Simulation summary

Formula	Space group	Case	Theory	avg. NN distance r$_{NN}$ [Å]	Film thickness measured between the outermost atomic centers [Å]	Separation of the closest pair of atoms [Å]
SrLa	P-6m2	(11-20) surface, 11.6 Å film	PBEsol	3.517	10.48	3.193